At the PBEsol level, Ir6Y2B [Fm-3m] (+2% biaxial strain in the (001) plane) shows a density of states within about 0.2 eV of the Fermi level of 0.475 states/eV per atom, an energy relative to the unstrained cell of 14.55 meV/atom and a mean in-plane stress, positive in tension of 7.451 GPa.

According to PBEsol, RuCrP [Pnma] (at 7.5 GPa) has a volume of 12.3 Å³ per atom.

According to MACE-MPA-0+D3(BJ) (machine-learned potential), CuF3 (copper trifluoride) [C2/m] (+3% shear strain between [010] and [001]) has an energy relative to the unstrained cell of 0.352 meV/atom and a shear stress of 0.282 GPa.

According to PBEsol, Lu3CuO6 [P-1] has a volume of 12.1 Å³ per atom.

According to PET-OMat-S (machine-learned potential), Ni4VY [F-43m] (remark: not the ground state) has a lowest optical phonon at the zone centre (negative if imaginary) of 100.2 cm⁻¹.

At the HSE06 level, Sm4SbSe3 [I4/mmm] (-2% biaxial strain in the (001) plane) shows a calculated band gap of 0.00 eV.

At the r²SCAN level, BiHfCa2O6 [P-1] (on the lattice of Ba2HfBiO6) shows a calculated band gap of 0.00 eV.

At the HSE06 level, K3SbO4 [P-43n] (-4.5% biaxial strain in the (001) plane, other dimensions held) shows a calculated smallest direct gap of 4.660 eV and a mean in-plane stress, positive in tension of -4.680 GPa.

At the PET-MAD-S 1.6 (machine-learned potential) level, Al4Au3IrTa4 [Amm2] (at 10 GPa) shows a volume of 15.4 Å³ per atom.

At the PET-MAD-S 1.6 (machine-learned potential) level, CsNbCl6 (caesium hexachloroniobate(V)) [R-3m] shows a lowest optical phonon at the zone centre (negative if imaginary) of -28.94 cm⁻¹.

At the LDA level, SnInAu6 [Cmmm] (remark: doubtful: it includes the strain energy of another functional's geometry) shows an energy relative to the I4/mmm order of 2.784 meV/atom.

According to SOGGA, Cd2Pt3Fe [P4/mmm] has a density of states within about 0.2 eV of the Fermi level of 0.536 states/eV per atom, a spin polarisation near the Fermi level of -43.29 % and a largest spin moment on one atom of 2.992 μB.

According to MACE-MPA-0+D3(BJ) (machine-learned potential), NbLi3S2Se2 [Cc] (Cc order with 67% unlike pairs) (remark: doubtful: a label or description may not fit the structure that was computed) has an energy relative to the Cmm2 order of 1.251 meV/atom.

At the PET-OMat-S+D3(BJ) (machine-learned potential) level, Ag2B2S3Se [P1] (P1 order with 42% unlike pairs) shows a transverse speed of sound in a polycrystal of 2.228 km/s and an elastic Debye temperature of 294.4 K.

At the PBEsol level, PtNiMg4Ba2 [Pm] shows a density of states within about 0.4 eV of the Fermi level of 0.585 states/eV per atom.

According to PBEsol, CuIn4AlTe8 [P-42m] has a mean electron mass of 0.28 electron masses.

At the PBEsol level, AlIn3O6 [Cmc21] shows an elastic Debye temperature of 441.5 K.

According to r²SCAN, ZrTi2GeO8 [I-42m] (on the lattice of Hf2ZrGeO8) has a mean distance to the nearest neighbour of 1.904 Å and a mean distance from the Ti site to its 4 nearest neighbours of 1.961 Å.

At the PBEsol+U+SOC level, NpBr3 [P63/m] (+2.4% biaxial strain in the (0001) plane, other dimensions held) shows a net moment of 0.91 μB per atom.

According to HSE06, CoTa8 [I4/mmm] (-2% biaxial strain in the (001) plane) has a volume of 16.8 Å³ per atom.

According to HSE06, Au2MgSiS2Se2 [C2] (remark: doubtful: it relaxed to a cell whose proportions differ from the given one's by over 8%) has a mean electron mass of 0.77 electron masses.

According to MACE-MPA-0 (machine-learned potential), Al2CoIr2FeZr2 [P-4m2] has a volume of 15.2 Å³ per atom.

At the HSE06 level, RbTe3 [C2/m] (remark: doubtful: it includes the strain energy of another functional's geometry) shows an energy of formation of -0.46 eV per atom.

At the LDA (VWN) level, SbInO3 [Cm] shows a hole mass (harmonic mean over directions) of 1.923 m_e.

According to r²SCAN, rock-salt NbC [Fm-3m] (+0.8% biaxial strain in the (110) plane) has a density of states within about 0.2 eV of the Fermi level of 0.357 states/eV per atom, a mean Fermi velocity of 8.308 10⁵ m/s, an energy relative to the unstrained cell of 2.846 meV/atom and a mean in-plane stress, positive in tension of 5.070 GPa.

According to PBEsol, EuPd2Si2 [P4/nmm] has an energy of formation of -0.89 eV per atom.

At the PBEsol level, AlIn3Zn2O8 [R-3m] shows a mean electron mass of 0.21 electron masses.

At the PET-OMAD-S (machine-learned potential) level, Pd2Mo3 [I4/mmm] shows a bulk modulus of 248 GPa.

At the PBEsol+DMFT level, NiCr5Te8 [P2/m] shows a largest lasting moment of a d shell in the paramagnet of 3.444 μB and a largest instantaneous moment of a d shell of 3.667 μB.

According to OFR2, Ag2AsF8 [C2/m] (on the lattice of Ag2SbF8) has a calculated band gap of 0.00 eV.

According to PBEsol+DMFT, GaNiPt2 [P4/mmm] has a largest lasting moment of a d shell in the paramagnet of 0.351 μB, a largest instantaneous moment of a d shell of 1.043 μB and a mass enhancement of the quasiparticles of 1.769.

According to HSE06, In4Mn2Sc [I4/mmm] has an energy of formation of -0.11 eV per atom.